DFT results

[r²SCAN+rVV10 on rescaled rev-vdW-DF2 geometries] substitutional N at a top-layer Si site of Co/Si-terminated CoSi(100), N relaxes off the site (remark: the same calculation in rev-vdW-DF2 missed its lab check on pure metals; the slab may have a lower magnetic state; the clean slab may be magnetic): substitution energy (N taken from gaseous NH3 minus 3/2 H2, Si returned to solid Si) = 2.98 eV
[DD-PBE0 on HSE06 geometries] HfZrO4 (No. 7), iron incorporated on the hafnium sublattice, polar orthorhombic phase, Hf and Zr in alternate (001) planes, charge +2, spin 2, about C1 symmetry, nucleus: Fe with 6 O at 1.79 to 1.94 Å, part of the defect and with the most spin (remark: a lower, rearranged state exists; the ground state is unsure): net spin on the atom (in its Voronoi cell) = 2.658 electrons
[transition-state theory on HSE06-D3(BJ)//r²SCAN+rVV10] non-crystalline Al2O3 with 7.2 surface OH groups per square nanometer, reaction [C2H5S2]* + MoO2Cl2 → Cl* + [C2H5S2]MoO2Cl at a full inhibitor layer of 1,2-ethanedithiol (bound by ethanedithiol + OH* → C2H5S2* + H2O; 2.7 per nm²), less one molecule per cell,, 1.11 nm² cell, gas at 10 Pa (remark: not checked against measurements; one patch of a glass that a learned potential made; the slab has a lower form; with estimated vibrations): log10 of the net rate per site in s⁻¹, ignoring competing reactions (250 °C) = 4.2, log10 of the net rate per site in s⁻¹, ignoring competing reactions (400 °C) = 4.1, log10 of the net rate per site in s⁻¹, ignoring competing reactions (550 °C) = 3.5
[DFT-HSE06] monoclinic ZrO2 (No. 14), complex formed by carbon incorporated on the oxygen sublattice and a vacant oxygen site, charge -1, spin 1/2, on the O site with 4 Zr at a mean 2.21 Å and the O site with 3 Zr at a mean 2.09 Å, about C1 symmetry, nucleus: O with 3 Zr at 2.04 to 2.16 Å, 3.79 Å from the atom with the most spin: principal ¹⁷O hyperfine value (smallest in size) = -4.06 MHz, principal ¹⁷O hyperfine value (middle in size) = -4.23 MHz, principal ¹⁷O hyperfine value (largest in size) = -8.90 MHz, core-polarization part of the isotropic ¹⁷O hyperfine coupling = 0.99 MHz
[transition-state theory on ωB97M-V//r²SCAN+rVV10] amorphous Si3N4 film surface with NH2 and NH site densities of 4.3 and 4.3 nm⁻², respectively, reaction N-H* + MoO2Cl2 → N-MoO2Cl* + HCl at a full inhibitor layer of 1,2-ethanedithiol (bound by ethanedithiol + NH2* → C2H5S2* + NH3; 3.4 per nm²), 1.16 nm² cell, gas at 10 Pa (remark: not checked against measurements; its edge-sharing tetrahedra may be unusually reactive; one patch of a glass that a learned potential made; the reference layer relaxed to a lower form; the slab has a lower form; with estimated vibrations): log10 of the net rate per site in s⁻¹, ignoring competing reactions (250 °C) = -8.8, log10 of the net rate per site in s⁻¹, ignoring competing reactions (400 °C) = -7.0, log10 of the net rate per site in s⁻¹, ignoring competing reactions (550 °C) = -5.8
[PBEsol at r²SCAN's lattice] alpha-quartz SiO2, complex formed by nitrogen incorporated on the oxygen sublattice and a sodium interstitial, charge +1, C1 symmetry: mean distance from N to 2 Si neighbours (for the defect's N) = 1.721 Å
[r²SCAN+rVV10//rev-vdW-DF2] CH2CNH* → CH2CN* + H* step on the Ni-terminated δ-Ni2Si(100) slab (axes b < a < c) (remark: not checked against measurements): reaction energy (each species adsorbed separately) = 0.03 eV
[RPBE//rev-vdW-DF2] reaction HI* + O* → OH* + I* on Al-terminated γ-TiAl(110): activation barrier from the separately adsorbed reactants = 0.16 eV
[RPBE on rescaled PBEsol geometries] Ni (No. 225), solute Au on the (111) surface, unreconstructed, with the A step (close-packed, with a square microfacet), on the vicinal (557) surface with terraces 12.0 Å wide, one Au per 7.3 Å of step (remark: not checked against measurements): binding energy to the step (from its best terrace site to its best step site, positive if it gathers at steps) = 0.24 eV, change in the step energy per length (on moving the Au from the terrace to the step) = -31 meV/Å, log10 of the ratio of its best step site's occupancy to its best terrace site's (dilute Boltzmann estimate at 25 °C) = 4.0, log10 of the ratio of its best step site's occupancy to its best terrace site's (dilute Boltzmann estimate at 200 °C) = 2.5, log10 of the ratio of its best step site's occupancy to its best terrace site's (dilute Boltzmann estimate at 400 °C) = 1.8
[ωB97M-V/SMD//B3LYP-D4 with no outer waters and a literature proton hydration energy] deprotonation of [Cu(OH)3(H2O)] to [Cu(OH)4]⁻ and H⁺ in aqueous solution (remark: this method missed its lab check; the method's mean absolute error on like measurements is 4.1 log units): pKa at 25 °C = 2.0, standard Gibbs energy of reaction at 25 °C = 11.4 kJ/mol
[rev-vdW-DF2//r²SCAN+rVV10] atomic N on bare alpha-MoO3(010), coverage 0.77 per nm², reacted: NO (with O from the surface, on Mo) (remark: not checked against measurements; other products may be lower): reactive adsorption energy from the gas (negative if exothermic) = -3.20 eV
[DFT-r2SCAN] glassy InGaZnO4, defect-free (remark: such values missed their lab check; a learned potential made the glass): mean size of the quadrupole coupling C_Q of ⁶⁷Zn (highest of 8 quenched samples) = 24.1 MHz, scatter (1σ) of the mean size of the quadrupole coupling C_Q of ⁶⁷Zn (over 8 quenched samples) = 1.5 MHz, mean size of the quadrupole coupling C_Q of ⁷¹Ga (mean over 8 quenched samples) = 16.1 MHz, mean size of the quadrupole coupling C_Q of ⁷¹Ga (lowest of 8 quenched samples) = 14.4 MHz, mean size of the quadrupole coupling C_Q of ⁷¹Ga (highest of 8 quenched samples) = 17.9 MHz, scatter (1σ) of the mean size of the quadrupole coupling C_Q of ⁷¹Ga (over 8 quenched samples) = 1.1 MHz
[harmonic transition-state theory on r²SCAN+rVV10//rev-vdW-DF2] H transfer from adsorbed N2H4 to the surface, leaving adsorbed NH2NH, on Ir(111) already bearing 1.9 MeCp ligands per square nanometer, 1.61 nm² cell (remark: the same calculation in rev-vdW-DF2 missed its lab check on clean surfaces' barriers; any barrier to entering the layer is left out): log10 of the reaction probability per collision from the gas (300 °C, if the layer doesn't block it) = 0.0
[r²SCAN+rVV10] OH-covered monoclinic HfO2(-111) (2.3 terminal OH nm⁻², 2.3 bridging OH nm⁻²), band of the O-H stretch of weakly hydrogen-bonded OH bonded to Hf (the lower in wavenumber of 2 such; one mode per cell) at the reacting site after the step O-H* + HfI4 → O-HfI3* + HI, 1.3 nm² cell (remark: not checked against measurements; the product may have lower forms): infrared intensity (per cell, field normal to the surface) = 28 km/mol
[RPBE ΔSCF on r²SCAN+rVV10 geometries] adsorbate-free CoSi2(111) cut to expose an intact Si-Co-Si sandwich layer, C atom (in C5MoO5; bonded to O and Mo; one of 5 alike) of reacted Mo(CO)6 (split into C5MoO5 (on Co and Si) and CO (on Co)), coverage 0.91 per nm² (remark: its lab check passed, but had no case like this; other products may be lower): core-level C 1s binding energy (from the Fermi level, calibrated to one measured line) = 285.86 eV
[CCSD(T)//ωB97X-D3(BJ)] gaseous BeCl2, name: beryllium dichloride (remark: not checked against measurements): vertical ionization energy = 12.37 eV, adiabatic ionization energy = 12.23 eV, adiabatic electron affinity = 0.24 eV, anion vertical detachment energy = 1.31 eV